Calculated properties

* zinc-blende InP [F-43m], Cd on In's site next to Si on In's site, charge 0, Cs symmetry, local vibrational mode: the 7th highest of 8 found about its light atoms, in a phonon gap: r2SCAN (remark: further local modes may be missing) vibration angle of the defect's Si atom from a ⟨110⟩ direction 7 deg